DFT results

* clean (110) surface of tungsten, surface W atom (bonded to H and 10 W, and to Si of the adsorbate; level with the adsorbate-free surface's top heavy atom) beside reacted SiHCl3 (split into Cl2HSi (on W) and Cl (on W)), coverage 0.88 per nm²: r²SCAN+rVV10 (remark: other products may be lower) bond length W-H 1.83 Å, shortest bond length W-W 2.70 Å, longest bond length W-W 3.23 Å, bond length W-Si (to the adsorbate) 2.48 Å